DFT results

Calculations on a (10-10)-oriented Ti2ZrBa3O9 surface (P63/mmc) with r2SCAN yield an ionization potential (IP) of 5.09 eV.
Calculations on the (10-10) surface of InHf4N3 (P63/mmc) with r2SCAN yield an E_vac − EF of 3.26 eV.
Calculations on a (110)-oriented CsCl-type ZnLa surface (Pm-3m) with r2SCAN (remark: on (110), N next to La, H to La and Zn) yield a DFT-r2SCAN reaction barrier for NH3 dissociation from the adsorbed molecular precursor of 0.93 eV, a r²SCAN barrier height Eb for dissociative chemisorption of gaseous NH3 of 0.20 eV, an E_ads(dissociated NH3, adjacent fragments, r2SCAN) of -1.62 eV and an energy of the NH3 dissociation transition state with the r2SCAN functional of 0.199 eV.
Calculations on a (001)-oriented Ir2Si surface (Pnma) with PBEsol yield a specific surface energy of 2.35 J m⁻².